First-principles data

We ran DFT-PBEsol on intergranular diffusion of nitrogen along the Σ5(210)[001] symmetrical tilt boundary of bcc molybdenum (remark: the same calculation in r2SCAN missed its lab check) and found that its segregation energy from its most stable site in bulk Mo (negative if bound) is -2.22 eV.